DFT results

formula & space group & functional & K_0 [GPa] & experimental value \\
\hline
NbMo3N4 & #187 & PBEsol & 369 & - \\
Si-I & - & PBE & 89 & bulk modulus 99 GPa (experimental reference value) \\
ZrNbNO3 & #4 & PBEsol & 220 & - \\
CsLu2CAs & P4mm & PET-OMat-S (machine-learned potential) & 29 & - \\
HfNbB4 & #191 & PET-OMAD-S (machine-learned potential) & 241 & - \\
Cs2CdPbH6 & #225 & PET-MAD-S 1.6 (machine-learned potential) & 30 & - \\
Sn4S7Se & R3m & PET-OMAD-S+D3(BJ) (machine-learned potential) & 43 & - \\
HgCd3S2Se2 & P3m1 & SevenNet-0 (machine-learned potential) & 46 & - \\
ordered Mg0.2Zn0.8O & #8 & SevenNet-l3i5 (machine-learned potential) & 129 & - \\
ordered Al0.5Ga0.5As & #31 & GFN1-xTB (tight binding) & 61 & - \\
bcc Cr & - & LDA & 306 & bulk modulus 160.2 GPa \\
ZrSSe & #156 & PET-OMAD-S+D3(BJ) (machine-learned potential) & 47 & - \\
Ni2Cu3Al3 & #12 & PET-OMat-S (machine-learned potential) & 119 & - \\
CsMnH3 & #221 & SevenNet-0 (machine-learned potential) & 42 & - \\
YSc2In2N5 & R3m & PET-OMat-S (machine-learned potential) & 169 & - \\
ordered Hf0.25Zr0.75N & #12 & SevenNet-0 (machine-learned potential) & 265 & - \\